Relaxed structures from a DFT study of SiH2Cl2 adsorbed on Ru/Si-terminated CsCl-type RuSi(110) precovered with 12.3 O per nm²

They can include metastable forms and reference structures, such as a clean host or a free molecule. Learned potentials proposed many of the starting structures, and made any amorphous part.

A slab (Cl2H2O12Ru32Si33), relaxed in rev-vdW-DF2 with the first 32 atoms held:
81
Lattice="10.1525 0 0 -3.3842 9.5719 0 0 0 25" pbc="T T F"
Ru 0.846 1.196 6
Si 3.384 1.196 6
Ru 5.922 1.196 6
Si 8.46 1.196 6
Si 0 3.59 6
Ru 2.538 3.59 6
Si 5.076 3.59 6
Ru 7.614 3.59 6
Ru -0.846 5.982 6
Si 1.692 5.982 6
Ru 4.23 5.982 6
Si 6.768 5.982 6
Si -1.692 8.375 6
Ru 0.846 8.375 6
Si 3.384 8.375 6
Ru 5.922 8.375 6
Si 0 0 8.072
Ru 2.538 0 8.072
Si 5.076 0 8.072
Ru 7.614 0 8.072
Ru -0.846 2.393 8.072
Si 1.692 2.393 8.072
Ru 4.23 2.393 8.072
Si 6.768 2.393 8.072
Si -1.692 4.786 8.072
Ru 0.846 4.786 8.072
Si 3.384 4.786 8.072
Ru 5.922 4.786 8.072
Ru -2.538 7.179 8.072
Si 0 7.179 8.072
Ru 2.538 7.179 8.072
Si 5.076 7.179 8.072
Ru 0.85 1.223 10.011
Ru 2.542 3.612 10.016
Ru 4.234 6.01 10.008
Ru 5.925 8.397 10.015
Si 3.317 1.133 10.14
Ru 5.988 1.225 10.082
Si 8.475 1.152 10.104
Si 0.006 3.539 10.109
Ru 7.66 3.627 10.093
Si 1.705 5.937 10.104
Si 6.703 5.917 10.139
Ru -0.781 6.012 10.082
Si 3.392 8.325 10.106
Ru 0.894 8.413 10.091
Si 5.02 3.518 10.151
Si -1.751 8.307 10.152
Ru 5.735 4.668 12.048
Ru -1.023 9.45 12.048
Ru 9.264 2.243 12.104
Ru 4.017 2.268 12.077
Ru 0.798 4.647 12.103
Ru 2.499 7.027 12.103
Ru 7.398 7.054 12.075
Ru 4.183 9.433 12.1
Si 6.24 1.78 12.623
Si 7.924 4.156 12.629
Si -0.536 6.56 12.618
Si 1.175 8.952 12.607
O 9.202 0.517 13.14
O 2.433 5.302 13.14
O 0.71 2.924 13.167
O 4.099 7.708 13.156
O 0.305 7.734 13.542
O 5.354 0.568 13.557
Si 2.109 2.067 13.566
O 7.097 2.92 13.572
Si 3.65 4.203 13.562
O -1.427 5.354 13.555
Si 5.495 6.855 13.569
Si -3.117 8.989 13.562
O 1.437 0.579 14.141
O 4.822 5.364 14.138
O 2.849 3.169 14.659
O 6.225 7.962 14.658
H 0.53 9.487 15.944
Cl 2.351 7.245 16.183
Cl -1.003 7.114 16.584
Si 0.676 8.281 16.791
H 0.841 8.601 18.228

A slab (Cl2H2O12Ru32Si33), relaxed in rev-vdW-DF2 with the first 32 atoms held:
81
Lattice="10.1525 0 0 -3.3842 9.5719 0 0 0 25" pbc="T T F"
Ru 0.846 1.196 6
Si 3.384 1.196 6
Ru 5.922 1.196 6
Si 8.46 1.196 6
Si 0 3.59 6
Ru 2.538 3.59 6
Si 5.076 3.59 6
Ru 7.614 3.59 6
Ru -0.846 5.982 6
Si 1.692 5.982 6
Ru 4.23 5.982 6
Si 6.768 5.982 6
Si -1.692 8.375 6
Ru 0.846 8.375 6
Si 3.384 8.375 6
Ru 5.922 8.375 6
Si 0 0 8.072
Ru 2.538 0 8.072
Si 5.076 0 8.072
Ru 7.614 0 8.072
Ru -0.846 2.393 8.072
Si 1.692 2.393 8.072
Ru 4.23 2.393 8.072
Si 6.768 2.393 8.072
Si -1.692 4.786 8.072
Ru 0.846 4.786 8.072
Si 3.384 4.786 8.072
Ru 5.922 4.786 8.072
Ru -2.538 7.179 8.072
Si 0 7.179 8.072
Ru 2.538 7.179 8.072
Si 5.076 7.179 8.072
Ru 0.826 1.185 10.014
Ru 2.513 3.576 10.008
Ru 4.211 5.971 10.015
Ru 5.897 8.363 10.009
Ru 5.904 1.143 10.093
Si 8.507 1.2 10.104
Si 3.426 1.279 10.14
Ru 7.61 3.52 10.082
Si 0.049 3.601 10.108
Ru -0.865 5.928 10.093
Si 1.74 5.985 10.104
Si 6.808 6.065 10.141
Ru 0.842 8.306 10.081
Si 3.435 8.388 10.108
Si 5.127 3.669 10.153
Si -1.644 8.453 10.152
Ru 4.277 2.61 12.047
Ru -2.489 7.395 12.048
Ru 7.744 0.089 12.105
Ru 2.581 0.248 12.076
Ru -0.73 2.483 12.101
Ru 0.975 4.873 12.102
Ru 5.97 5.032 12.081
Ru 2.658 7.271 12.1
Si 5.498 0.725 12.627
Si 7.177 3.105 12.627
Si -1.273 5.503 12.627
Si 0.411 7.898 12.608
O 9.348 0.725 13.144
O 2.582 5.509 13.136
O 0.865 3.137 13.157
O 4.247 7.93 13.174
O 6.386 1.914 13.572
Si 2.135 2.105 13.572
O 8.011 4.355 13.558
Si 4.026 4.731 13.561
O -0.382 6.707 13.55
Si 5.518 6.892 13.575
O 1.248 9.14 13.551
Si -2.745 9.515 13.566
O 3.322 3.234 14.128
O 6.701 8.022 14.138
O 1.336 1.048 14.664
O 4.713 5.835 14.669
H 1.944 7.156 15.492
Cl 0.529 4.724 16.171
Si 1.077 6.667 16.588
Cl -0.585 7.872 16.707
H 1.751 6.675 17.907

A slab (Cl2H2O12Ru32Si33), relaxed in rev-vdW-DF2 with the first 32 atoms held:
81
Lattice="10.1525 0 0 -3.3842 9.5719 0 0 0 25" pbc="T T F"
Ru 0.846 1.196 6
Si 3.384 1.196 6
Ru 5.922 1.196 6
Si 8.46 1.196 6
Si 0 3.59 6
Ru 2.538 3.59 6
Si 5.076 3.59 6
Ru 7.614 3.59 6
Ru -0.846 5.982 6
Si 1.692 5.982 6
Ru 4.23 5.982 6
Si 6.768 5.982 6
Si -1.692 8.375 6
Ru 0.846 8.375 6
Si 3.384 8.375 6
Ru 5.922 8.375 6
Si 0 0 8.072
Ru 2.538 0 8.072
Si 5.076 0 8.072
Ru 7.614 0 8.072
Ru -0.846 2.393 8.072
Si 1.692 2.393 8.072
Ru 4.23 2.393 8.072
Si 6.768 2.393 8.072
Si -1.692 4.786 8.072
Ru 0.846 4.786 8.072
Si 3.384 4.786 8.072
Ru 5.922 4.786 8.072
Ru -2.538 7.179 8.072
Si 0 7.179 8.072
Ru 2.538 7.179 8.072
Si 5.076 7.179 8.072
Ru 0.826 1.186 10.014
Ru 2.513 3.576 10.008
Ru 4.212 5.971 10.015
Ru 5.898 8.363 10.009
Ru 5.904 1.143 10.094
Si 8.508 1.2 10.104
Si 3.425 1.279 10.14
Ru 7.61 3.521 10.082
Si 0.049 3.601 10.108
Ru -0.865 5.928 10.093
Si 1.74 5.985 10.104
Si 6.809 6.065 10.141
Ru 0.842 8.306 10.081
Si 3.435 8.389 10.108
Si 5.127 3.669 10.153
Si -1.644 8.453 10.152
Ru 4.276 2.612 12.046
Ru -2.489 7.395 12.048
Ru 7.744 0.09 12.105
Ru 2.58 0.249 12.075
Ru -0.73 2.483 12.101
Ru 0.975 4.874 12.102
Ru 5.969 5.033 12.081
Ru 2.658 7.272 12.1
Si 5.497 0.727 12.627
Si 7.177 3.106 12.628
Si -1.273 5.503 12.626
Si 0.41 7.899 12.606
O 9.348 0.725 13.144
O 2.581 5.509 13.137
O 0.865 3.138 13.159
O 4.246 7.931 13.174
O -0.385 6.71 13.549
O 1.245 9.144 13.549
O 6.386 1.915 13.572
Si 2.134 2.106 13.572
O 8.011 4.355 13.559
Si 4.026 4.732 13.56
Si 5.518 6.893 13.575
Si -2.745 9.515 13.566
O 3.323 3.235 14.128
O 6.701 8.023 14.138
O 1.335 1.049 14.664
O 4.713 5.835 14.668
H 1.963 7.171 15.478
Cl 0.511 4.765 16.174
Si 1.089 6.703 16.578
Cl -0.554 7.935 16.688
H 1.763 6.711 17.897

A slab (Cl2H2O12Ru32Si33), relaxed in rev-vdW-DF2 with the first 32 atoms held:
81
Lattice="10.1525 0 0 -3.3842 9.5719 0 0 0 25" pbc="T T F"
Ru 0.846 1.196 6
Si 3.384 1.196 6
Ru 5.922 1.196 6
Si 8.46 1.196 6
Si 0 3.59 6
Ru 2.538 3.59 6
Si 5.076 3.59 6
Ru 7.614 3.59 6
Ru -0.846 5.982 6
Si 1.692 5.982 6
Ru 4.23 5.982 6
Si 6.768 5.982 6
Si -1.692 8.375 6
Ru 0.846 8.375 6
Si 3.384 8.375 6
Ru 5.922 8.375 6
Si 0 0 8.072
Ru 2.538 0 8.072
Si 5.076 0 8.072
Ru 7.614 0 8.072
Ru -0.846 2.393 8.072
Si 1.692 2.393 8.072
Ru 4.23 2.393 8.072
Si 6.768 2.393 8.072
Si -1.692 4.786 8.072
Ru 0.846 4.786 8.072
Si 3.384 4.786 8.072
Ru 5.922 4.786 8.072
Ru -2.538 7.179 8.072
Si 0 7.179 8.072
Ru 2.538 7.179 8.072
Si 5.076 7.179 8.072
Ru 0.82 1.184 10.007
Ru 2.519 3.579 10.015
Ru 4.205 5.969 10.01
Ru 5.905 8.364 10.015
Ru 5.92 1.125 10.082
Si 8.509 1.208 10.107
Si 3.435 1.278 10.15
Ru 7.596 3.534 10.094
Si 0.047 3.592 10.105
Si 5.116 3.673 10.14
Ru -0.849 5.911 10.081
Si 1.74 5.994 10.112
Ru 0.827 8.321 10.094
Si 3.431 8.377 10.105
Si -1.654 8.458 10.14
Si 6.817 6.063 10.151
Ru 2.585 0.223 12.041
Ru 5.976 5.002 12.044
Ru 7.731 0.087 12.102
Ru -0.716 2.479 12.107
Ru 4.28 2.638 12.076
Ru 0.965 4.875 12.109
Ru 2.665 7.266 12.108
Ru -2.486 7.422 12.076
Si 5.484 0.708 12.622
Si 7.188 3.108 12.623
Si -1.279 5.494 12.617
Si 0.418 7.908 12.623
O 0.892 3.112 13.141
O 4.275 7.9 13.142
O 9.331 0.738 13.153
O 2.556 5.535 13.178
O -0.481 6.775 13.542
O 6.298 1.972 13.552
Si 2.336 2.334 13.562
O 8.056 4.32 13.564
Si 3.833 4.5 13.568
Si 5.72 7.12 13.56
O 1.305 9.095 13.571
Si -2.936 9.281 13.569
O 1.632 0.839 14.133
O 5.015 5.629 14.141
O 3.046 3.432 14.66
O 6.417 8.223 14.663
Cl 8.592 1.977 16.169
Cl 0.19 4.846 16.224
H 7.45 4.636 16.361
Si 8.633 3.911 16.878
H 8.677 3.854 18.358

A slab (Cl2H2O12Ru32Si33), relaxed in rev-vdW-DF2 with the first 32 atoms held:
81
Lattice="10.1525 0 0 -3.3842 9.5719 0 0 0 25" pbc="T T F"
Ru 0.846 1.196 6
Si 3.384 1.196 6
Ru 5.922 1.196 6
Si 8.46 1.196 6
Si 0 3.59 6
Ru 2.538 3.59 6
Si 5.076 3.59 6
Ru 7.614 3.59 6
Ru -0.846 5.982 6
Si 1.692 5.982 6
Ru 4.23 5.982 6
Si 6.768 5.982 6
Si -1.692 8.375 6
Ru 0.846 8.375 6
Si 3.384 8.375 6
Ru 5.922 8.375 6
Si 0 0 8.072
Ru 2.538 0 8.072
Si 5.076 0 8.072
Ru 7.614 0 8.072
Ru -0.846 2.393 8.072
Si 1.692 2.393 8.072
Ru 4.23 2.393 8.072
Si 6.768 2.393 8.072
Si -1.692 4.786 8.072
Ru 0.846 4.786 8.072
Si 3.384 4.786 8.072
Ru 5.922 4.786 8.072
Ru -2.538 7.179 8.072
Si 0 7.179 8.072
Ru 2.538 7.179 8.072
Si 5.076 7.179 8.072
Ru 5.926 1.219 10.015
Ru 7.618 3.618 10.008
Ru -0.843 6.004 10.015
Ru 0.85 8.403 10.008
Si 3.391 1.145 10.108
Ru 0.89 1.232 10.093
Si -0.064 3.524 10.139
Si 5.089 3.544 10.105
Ru 2.602 3.616 10.082
Si 6.773 5.93 10.109
Ru 4.275 6.017 10.094
Si -1.678 8.329 10.103
Si 3.319 8.309 10.14
Ru 5.987 8.401 10.082
Si 8.404 1.124 10.152
Si 1.635 5.91 10.152
Ru 9.115 2.278 12.048
Ru 2.349 7.061 12.048
Ru 4.182 2.252 12.102
Ru 5.882 4.633 12.106
Ru 0.627 4.66 12.078
Ru 7.567 7.033 12.1
Ru -0.887 9.421 12.1
Ru 4.011 9.448 12.076
Si 1.151 1.762 12.619
Si 2.844 4.161 12.63
Si 4.534 6.538 12.631
Si 6.228 8.942 12.61
O 5.816 2.909 13.144
O -0.952 7.696 13.141
O 4.093 0.531 13.166
O 7.475 5.317 13.175
O 0.33 0.509 13.55
Si 7.034 1.809 13.567
O 1.958 2.947 13.559
Si -1.276 4.465 13.576
O 3.703 5.306 13.571
Si 0.267 6.595 13.561
O 5.337 7.74 13.553
Si 2.108 9.249 13.572
O 8.207 2.971 14.134
O 1.436 7.758 14.136
O 6.228 0.78 14.662
O -0.54 5.573 14.663
H 2.364 0.255 15.572
H -2.759 8.06 15.634
Si -2.097 9.174 16.356
Cl -0.128 1.013 16.846
Cl -1.25 8.409 18.063

A slab (Cl2H2O12Ru32Si33), relaxed in rev-vdW-DF2 with the first 32 atoms held:
81
Lattice="10.1525 0 0 -3.3842 9.5719 0 0 0 25" pbc="T T F"
Ru 0.846 1.196 6
Si 3.384 1.196 6
Ru 5.922 1.196 6
Si 8.46 1.196 6
Si 0 3.59 6
Ru 2.538 3.59 6
Si 5.076 3.59 6
Ru 7.614 3.59 6
Ru -0.846 5.982 6
Si 1.692 5.982 6
Ru 4.23 5.982 6
Si 6.768 5.982 6
Si -1.692 8.375 6
Ru 0.846 8.375 6
Si 3.384 8.375 6
Ru 5.922 8.375 6
Si 0 0 8.072
Ru 2.538 0 8.072
Si 5.076 0 8.072
Ru 7.614 0 8.072
Ru -0.846 2.393 8.072
Si 1.692 2.393 8.072
Ru 4.23 2.393 8.072
Si 6.768 2.393 8.072
Si -1.692 4.786 8.072
Ru 0.846 4.786 8.072
Si 3.384 4.786 8.072
Ru 5.922 4.786 8.072
Ru -2.538 7.179 8.072
Si 0 7.179 8.072
Ru 2.538 7.179 8.072
Si 5.076 7.179 8.072
Ru 0.827 1.185 10.016
Ru 2.514 3.577 10.009
Ru 4.21 5.972 10.014
Ru 5.898 8.363 10.008
Ru 5.903 1.14 10.093
Si 8.508 1.199 10.105
Si 3.421 1.28 10.141
Ru 7.61 3.518 10.081
Si 0.05 3.6 10.108
Si 5.124 3.667 10.149
Ru -0.866 5.926 10.093
Si 1.739 5.984 10.103
Si 6.809 6.067 10.138
Ru 0.841 8.304 10.081
Si 3.433 8.386 10.107
Si -1.644 8.455 10.152
Ru 4.282 2.609 12.044
Ru -2.488 7.393 12.048
Ru 7.746 0.087 12.106
Ru 2.587 0.24 12.079
Ru -0.732 2.483 12.103
Ru 0.974 4.876 12.103
Ru 5.968 5.033 12.072
Ru 2.655 7.269 12.102
Si 5.499 0.716 12.614
Si 7.173 3.106 12.62
Si -1.28 5.496 12.623
Si 0.404 7.879 12.619
O 9.35 0.723 13.144
O 2.577 5.512 13.144
O 0.864 3.142 13.165
O 4.254 7.921 13.157
O 1.227 9.15 13.542
O 6.357 1.929 13.56
Si 2.136 2.107 13.565
O 8.017 4.342 13.56
Si 4.021 4.729 13.557
O -0.392 6.689 13.561
Si 5.525 6.891 13.569
Si -2.742 9.514 13.567
O 3.317 3.238 14.135
O 6.703 8.022 14.141
O 1.342 1.049 14.663
O 4.73 5.825 14.657
H 4.43 1.252 15.942
Cl 3.413 9.18 16.226
Cl 0.232 8.118 16.6
Si 4.894 0.143 16.807
H 4.944 0.513 18.24

A slab (O12Ru32Si32), relaxed in rev-vdW-DF2 with the first 32 atoms held:
76
Lattice="10.1525 0 0 -3.3842 9.5719 0 0 0 25" pbc="T T F"
Ru 0.846 1.196 6
Si 3.384 1.196 6
Ru 5.922 1.196 6
Si 8.46 1.196 6
Si 0 3.59 6
Ru 2.538 3.59 6
Si 5.076 3.59 6
Ru 7.614 3.59 6
Ru -0.846 5.982 6
Si 1.692 5.982 6
Ru 4.23 5.982 6
Si 6.768 5.982 6
Si -1.692 8.375 6
Ru 0.846 8.375 6
Si 3.384 8.375 6
Ru 5.922 8.375 6
Si 0 0 8.072
Ru 2.538 0 8.072
Si 5.076 0 8.072
Ru 7.614 0 8.072
Ru -0.846 2.393 8.072
Si 1.692 2.393 8.072
Ru 4.23 2.393 8.072
Si 6.768 2.393 8.072
Si -1.692 4.786 8.072
Ru 0.846 4.786 8.072
Si 3.384 4.786 8.072
Ru 5.922 4.786 8.072
Ru -2.538 7.179 8.072
Si 0 7.179 8.072
Ru 2.538 7.179 8.072
Si 5.076 7.179 8.072
Ru 0.826 1.186 10.014
Ru 2.513 3.576 10.008
Ru 4.21 5.972 10.014
Ru 5.898 8.362 10.009
Ru 5.903 1.142 10.093
Si 8.508 1.199 10.104
Si 3.425 1.279 10.139
Ru 7.611 3.519 10.082
Si 0.05 3.602 10.109
Ru -0.865 5.928 10.093
Si 1.739 5.985 10.104
Si 6.809 6.065 10.14
Ru 0.842 8.305 10.082
Si 3.434 8.388 10.108
Si 5.126 3.668 10.151
Si -1.643 8.454 10.151
Ru 4.279 2.61 12.046
Ru -2.489 7.395 12.047
Ru 7.743 0.091 12.103
Ru 2.583 0.246 12.074
Ru -0.728 2.486 12.102
Ru 0.975 4.876 12.104
Ru 5.968 5.031 12.074
Ru 2.656 7.272 12.102
Si 5.495 0.72 12.628
Si 7.177 3.106 12.625
Si -1.273 5.505 12.628
Si 0.409 7.893 12.625
O 9.348 0.726 13.141
O 2.581 5.512 13.141
O 0.864 3.144 13.17
O 4.248 7.93 13.168
O 6.382 1.916 13.567
Si 2.136 2.107 13.567
O 8.018 4.35 13.558
Si 4.024 4.73 13.558
O -0.389 6.705 13.567
Si 5.521 6.894 13.567
O 1.249 9.137 13.557
Si -2.745 9.516 13.558
O 3.32 3.236 14.133
O 6.704 8.023 14.133
O 1.343 1.043 14.657
O 4.727 5.83 14.657
